First-principles data

MACE-MPA-0 (machine-learned potential) run on Nb2CrFe (space group Fm-3m) finished: aggregate compressional wave velocity V_P = 5.879 km s⁻¹, transverse sound velocity v_t of the polycrystalline aggregate = 2.620 km s⁻¹, Debye temperature from elastic constants = 360.0 K